{"compound": "Co6MgGe3Si3", "space_group": "P-6m2", "method": "PET-OMat-S (machine-learned potential)", "remark": "without LO-TO splitting", "highest Γ-point phonon frequency [cm-1]": 439}